First-principles data

Calculations on the Ir adatom on Si-terminated MnP-type IrSi(011) (ideal cut, lowest-energy termination) with r2SCAN (remark: this method missed its lab check on pure metals' adatoms; the perfect crystal would probably distort at 0 K; uses lower magnetic states in which it wasn't relaxed; the crystal distorts easily, so it may depend on the cell; may not be converged with the cell's size) yield an effective diffusion barrier across [100], formation energy plus migration barrier, stoichiometric crystal at 300 °C of 2.54 eV.
Calculations on the Ni vacancy on Si-terminated fluorite NiSi2(111) (unreconstructed surface, lowest-energy termination) with RPBE (remark: the same calculation in r2SCAN missed its lab check on pure metals' adatoms; which defect holds an off-stoichiometry is unsure; a lower path may exist; a lower form of the defect may exist; this ideal face wouldn't be stable in equilibrium) yield an E<sub>a</sub> of diffusion, formation energy included, stoichiometric crystal at 300 °C of 2.30 eV.